Computed values

film of a-Ti0.9Sr0.1O1.9 on GaN by dielectric-dependent PBE0 (remark: a learned potential made the glass) -> calculated Eg (insulator) 4.626 eV
V3Ge (110) (Pm-3n)/Si2N2O (110) (Cmc21) by r²SCAN+rVV10 -> minimum interfacial distance 1.81 angstrom, interface dipole potential -0.72 eV
Pt(001) on SnO(001) (litharge structure) by r²SCAN+rVV10 (remark: this method failed its lab check) -> work of separation 2.59 J/m², metal–substrate work of adhesion Wa (not exceeding 2σ_metal) 2.59 J/m², Young–Dupré contact angle 88 degrees
GaSe (0001) (P63/mmc) with a GeS (100) (Pnma) overlayer by r²SCAN+rVV10 with HSE06 band edges -> Ev(GeS) - Ev(GaSe) 0.36 eV, Ec(GeS) - Ec(GaSe) 0.25 eV
P43212 ZnP2(001) on Fd-3m Gd2Ti2O7(100) by r²SCAN+rVV10 -> work of separation 0.76 J/m², minimum interfacial distance 1.93 angstrom, interface dipole potential 0.37 eV
Co3Os/a-SiO2 interface by r²SCAN with HSE06 band edges (remark: a learned potential made the glass; doubtful) -> ΦBp 4.96 eV
crystalline HfNbC2/a-HfO2 interface, with 2 O/nm² at the interface by r²SCAN (remark: a learned potential made the glass) -> vacuum WF of the gate electrode with the dielectric removed 5.520 eV, unrelaxed interfacial separation energy per unit area 3.686 J/m²
Ti2AlC (0001) (P63/mmc)/GaP (110) (F-43m) by r²SCAN+rVV10 (remark: this method failed a lab check: work of separation) -> work of separation 3.44 J/m²